crystal  system  theory  remark  ΔH_298 with respect to the isolated reactants [kJ mol⁻¹]
reactant complex of the gas-phase protolysis Pt(acac)2 + H2O2 → Pt(acac)(OOH) + Hacac  singlet; Hacac: acetylacetone (enol), acac: acetylacetonate  ωB97M-V//ωB97X-D3(BJ)  not checked against measurements  -33.9
product complex for the gas-phase abstraction reaction WOCl₄ + GeH₃ → WOCl₃ + GeH₃Cl  doublet  PW6B95-D3(BJ)//ωB97X-D3(BJ)  not checked against measurements; strong spin-orbit coupling is left out  -171.1
complex of Al(C₂H₅)₃ with atomic hydrogen that precedes the gas-phase abstraction yielding Al(CH₃CH)(C₂H₅)₂ and H₂  doublet  PW6B95-D3(BJ)//ωB97X-D3(BJ)  not checked against measurements  -80.6
an intermediate of the gas-phase ligand exchange TaCp(CO)4 + AlH3 → TaH(CO)4 + AlH2Cp  singlet, with both the old and the new bonds  ωB97M-V//ωB97X-D3(BJ)  not checked against measurements  39.6
complex of Pt(CH₃)₂(CO)₂ with atomic chlorine that precedes the gas-phase abstraction yielding Pt(CH₂)(CH₃)(CO)₂ and HCl  doublet  ωB97M-V//ωB97X-D3(BJ)  not checked against measurements  -104.4
prereaction complex for gas-phase formation of Sn(NH₂)₂Cl₂ and HCl from Sn(NH₂)Cl₃ and NH₃ by protonolysis  singlet  ωB97M-V//ωB97X-D3(BJ)  not checked against measurements  -56.8
prereaction complex for gas-phase formation of PtH₃F₃ and HF from PtH₂F₄ and H₂ by protonolysis  singlet  ωB97M-V//ωB97X-D3(BJ)  not checked against measurements; strong spin-orbit coupling is left out  -89.1
reactant complex (RC) for ReF₆ + (CH₃)₂NNH₂ → Re(CH₃N(CH₃)NH)F₅ + HF (protolysis, gas phase)  doublet  PW6B95-D3(BJ)//ωB97X-D3(BJ)  not checked against measurements; strong spin-orbit coupling is left out  -75.9
the reactant complex of the gas-phase abstraction Al(CH3CH(CH3)O)(CH3)2 + NH2 → Al(CH3CH(CH2)O)(CH3)2 + NH3  doublet  PW6B95-D3(BJ)//ωB97X-D3(BJ)  not checked against measurements  -124.6
prereaction complex for gas-phase formation of Hf(CH₃O)(OH)₃ and CH₃OH from Hf(CH₃O)₂(OH)₂ and H₂O by protonolysis  singlet  ωB97M-V//ωB97X-D3(BJ)  not checked against measurements  -51.0
prereaction complex for gas-phase formation of MoClF₄ and HCl from MoCl₂F₃ and HF by protonolysis  doublet  r²SCAN-D4//ωB97X-D3(BJ)  not checked against measurements  -39.6
the reactant complex of the gas-phase protolysis SiH(N(CH3)2)3 + HCOOH → SiH(N(CH3)2)2(OCHO) + HN(CH3)2  singlet  r²SCAN-D4//ωB97X-D3(BJ)  not checked against measurements  -45.0
the reactant complex of the gas-phase protolysis TiCl4 + CH3SH → Ti(CH3S)Cl3 + HCl  singlet  ωB97M-V//ωB97X-D3(BJ)  not checked against measurements  -29.4
reactant complex of the gas-phase abstraction Sc(Me-amd)3 + CH3 → Sc(CH3NC(CH2)NCH3)(Me-amd)2 + CH4  doublet; Me-amd: N,N'-dimethylacetamidinate  r²SCAN-D4//ωB97X-D3(BJ)  not checked against measurements  -8.1
reactant complex of the gas-phase protolysis Nb(N(CH₃)₂)5 + H₂O₂ → Nb(N(CH₃)₂)4(OOH) + HN(CH₃)₂  singlet  r²SCAN-D4//ωB97X-D3(BJ)  not checked against measurements  -39.2
the reactant complex of the gas-phase silylation CuI + Si2Cl6 → Cu(SiCl3) + SiCl3I  singlet  PBE0-D3(BJ)//ωB97X-D3(BJ)  not checked against measurements  -73.6
an intermediate of the gas-phase ligand exchange Ti(N(CH3)2)2Cl2 + Al(CH3)3 → Ti(N(CH3)2)2(CH3)Cl + Al(CH3)2Cl  singlet, with both the old and the new bonds  ωB97M-V//ωB97X-D3(BJ)  not checked against measurements  -25.5
reactant complex of the gas-phase abstraction Si(CH3)3(N(CH3)2) + Cl → Si(CH2)(CH3)2(N(CH3)2) + HCl  doublet  ωB97M-V//ωB97X-D3(BJ)  not checked against measurements  -96.3
reactant complex of the gas-phase protolysis Si(CH3)3(N(CH3)2) + CH3CH2OH → Si(CH3)2(N(CH3)2)(OCH2CH3) + CH4  singlet  r²SCAN-D4//ωB97X-D3(BJ)  not checked against measurements  -30.6
post-reactive complex for WO₂(C₂H₅)Cl + Zn(C₂H₅)₂ → WO₂(C₂H₅)₂ + Zn(C₂H₅)Cl (ligand exchange, gas phase)  singlet  PW6B95-D3(BJ)//ωB97X-D3(BJ)  not checked against measurements  -110.5
prereaction complex for gas-phase formation of InBrCl₂ and HCl from InCl₃ and HBr by protonolysis  singlet  PW6B95-D3(BJ)//ωB97X-D3(BJ)  not checked against measurements  -29.8
product complex of the gas-phase silylation Ni(Me-amd)2 + SiH4 → Ni(Me-amd)(SiH3) + HMe-amd  singlet; HMe-amd: N,N'-dimethylacetamidine, Me-amd: N,N'-dimethylacetamidinate  ωB97M-V//ωB97X-D3(BJ)  not checked against measurements  -40.2
the reactant complex of the gas-phase ligand exchange Ti(CH3)2Cp2 + Zn(C2H5)2 → Ti(C2H5)(CH3)Cp2 + Zn(C2H5)(CH3)  singlet  PBE0-D3(BJ)//ωB97X-D3(BJ)  not checked against measurements  -23.4
the reactant complex of the gas-phase protolysis HfCl4 + HN(CH3)2 → Hf(N(CH3)2)Cl3 + HCl  singlet  r²SCAN-D4//ωB97X-D3(BJ)  not checked against measurements  -104.4
the reactant complex of the gas-phase ligand exchange Ga(CH3)3 + SiCl(CH3)3 → Ga(CH3)2Cl + Si(CH3)4  singlet  r²SCAN-D4//ωB97X-D3(BJ)  not checked against measurements  -26.6
the reactant complex of the gas-phase ligand exchange RhCl(CO)2 + BBr3 → RhBr(CO)2 + BBr2Cl  singlet  r²SCAN-D4//ωB97X-D3(BJ)  not checked against measurements  -77.4
the reactant complex of the gas-phase protolysis ReCl5 + (CH3)2NNH2 → Re(CH3N(CH3)NH)Cl4 + HCl  triplet  r²SCAN-D4//ωB97X-D3(BJ)  not checked against measurements; strong spin-orbit coupling is left out  -116.5
post-reactive complex for MoOCl₃ + Al(C₂H₅)₃ → MoO(C₂H₅)Cl₂ + Al(C₂H₅)₂Cl (ligand exchange, gas phase)  doublet  r²SCAN-D4//ωB97X-D3(BJ)  not checked against measurements  -196.1
intermediate in the gas-phase oxidative addition of N₂H₄ to CoCl₂ to give Co(NH₂)₂Cl₂  quartet, with both the old and the new bonds  PBE0-D3(BJ)//ωB97X-D3(BJ)  not checked against measurements  -117.4
the reactant complex of the gas-phase abstraction Ta((CH3)3CN)(N(CH3)2)3 + CH3 → Ta((CH3)3CN)(CH3NCH2)(N(CH3)2)2 + CH4  doublet  PW6B95-D3(BJ)//ωB97X-D3(BJ)  not checked against measurements  -5.9
reactant complex of the gas-phase ligand exchange Ti(N(CH3)2)2Cl2 + Zn(C2H5)2 → Ti(N(CH3)2)2(C2H5)Cl + Zn(C2H5)Cl  singlet  r²SCAN-D4//ωB97X-D3(BJ)  not checked against measurements  -29.7
an intermediate of the gas-phase ligand exchange MoHCl3 + AlH3 → MoH2Cl2 + AlH2Cl  triplet, with both the old and the new bonds  PW6B95-D3(BJ)//ωB97X-D3(BJ)  not checked against measurements  -119.0